Computed values

Within r2SCAN+rVV10, Ca6Sb3O2 in I4/mmm is found to have a bare conduction-electron plasma energy Ep of 2.28 eV, a minimum unscreened plasma energy over polarizations of 1.79 eV, a lowest plasmon energy of 1.26 eV, a transparency window width above the plasmon energy of 0.00 eV, a solar absorptance at zero transmittance of 74 % and a luminous transmittance T_lum for a 10 nm thin film of 83 %.

Within r²SCAN, MgZrIrPd intermetallic in F-43m, cubic is found to have a density of electronic states at εF of 0.51 per eV per atom.

Within r2SCAN + SOC, the strontium zirconium oxide SrZrO3 in R-3c, rhombohedral is found to have a spin-splitting energy ΔE (VB) of 0.00 meV, a valence-band spin-splitting strength αv of 0.00 eV Å, a CB spin splitting of 0.00 meV and a spin-splitting parameter α of the conduction band of 0.00 eV Å.

Sc6As2PSe3 in C2/m, monoclinic was studied in r²SCAN, where its ratio of absorption cross-section to particle volume for a small sphere suspended in water at wavelengths of 400 to 700 nm equals 12 μm²/μm³ and its ratio of absorption cross-section to particle volume for a small sphere suspended in water at wavelengths of 700 to 1350 nm equals 16 μm²/μm³.

Ba2ScCl7 in P21/c was studied in r2SCAN+rVV10 shifted to the HSE06 gap, where its static index of refraction (electronic only) equals 1.79, its electronic dielectric constant equals 3.22, its real part of the complex refractive index at 589 nm equals 1.83, its long-wavelength Δn equals 0.024, its double refraction for 589 nm light equals 0.025 and its V-number equals 38.

the lithium thallium gallium oxide Li2TlGaO4 in I-42m, tetragonal was studied in r²SCAN, where its ⟨V_Bader⟩(Li) equals 3.0 Å3, its ⟨V_Bader⟩(Tl) equals 18.8 Å3, its ⟨V_Bader⟩(Ga) equals 8.9 Å3 and its ⟨V_Bader⟩(O) equals 15.4 Å3.

Within HSE06, TlBr4 in C2/m is found to have a calculated electronic band gap of 2.30 eV.

Fr2VCl5F in I4mm, tetragonal was studied in r2SCAN+U+rVV10 shifted to the HSE06 gap, where its static index of refraction (electronic only) equals 1.79, its electronic dielectric constant equals 3.19, its real part of the complex refractive index at 589 nm equals 1.84, its long-wavelength Δn equals 0.009, its double refraction for 589 nm light equals 0.006 and its V-number equals 18.

Within r²SCAN, Ca2YRuO6 in P21/c is found to have an effective mass of holes at 14° to the ab-plane normal of 2.8 m_0, a b-axis hole mass mh,b of 4.7 m_0 and a hole band mass in a direction inclined at 14° to [100] of 6.5 m_0.

CsLi2SbS4 in I-42m, tetragonal was studied in r2SCAN+rVV10, where its sulfur 3p band centre (filled states only, valence band top at zero) equals -1.34 eV.

Within HSE06, CeAg2UO2Te2 in P4mm, tetragonal is found to have a calculated electronic band gap of 0.88 eV.

Ca2InSn intermetallic in Fm-3m, cubic was studied in r²SCAN, where its density of states at the Fermi level with spin-orbit coupling equals 0.52 per eV per atom.

Within r2SCAN shifted to the HSE06 gap, the sodium cadmium fluoride NaCdF3 in R3c, rhombohedral is found to have a lowest photon energy with direct absorption coefficient α_dir ≥ 1 μm⁻¹ of 6.50 eV, a calculated absorption edge offset above Eg of 0.91 eV, a lowest photon energy with direct absorption coefficient α_dir ≥ 10 μm⁻¹ of 6.94 eV, a direct absorption coefficient at 589 nm of 0.00 per μm and an ideal solar conversion efficiency of a 0.5 micron thick PV cell without phonon-assisted absorption of 0.0 %.

Within r2SCAN+U, K4MnF6 in R-3c is found to have a magnetic moment at the Mn site of 4.26 μ_B and a magnetic moment at the F site of 0.03 μ_B.

C10H8N2O4 in C2/c, monoclinic was studied in r2SCAN+rVV10, where its distance to the convex hull equals 334 meV atom⁻¹, its E_coh per atom equals 5.10 eV atom⁻¹ and its D_calc equals 1.69 g cm⁻³.

FeGa2SeS3 in P1, triclinic was studied in r²SCAN, where its me* (DOS) equals 3.4 m_0, its effective conduction band density of states (300 K) equals 1.6e+20 cm^-3, its energy distance to the next-lowest conduction band with the same spin orientation equals 0.49 eV, its effective hole mass equals 5.4 m_0, its hole density-of-states effective mass equals 7.4 m_0 and its effective density of states in the valence band at 300 K equals 5.1e+20 cm^-3.